LaAl3S6 in R3 was studied in PET-MAD-S 1.6 (machine-learned potential), where its E_f equals -1.47 eV per atom.

Within PBEsol, Ag2Sn3Se8 in C2/m is found to have an E_f of -0.19 eV per atom.

Within rSCAN, Ba3PbO4 in Amm2 (remark: doubtful: it includes the strain energy of another functional's geometry) is found to have an E_f of -2.36 eV per atom.

Within r2SCAN, In2Al3GaP6 in Cm is found to have an E_f of -0.35 eV per atom.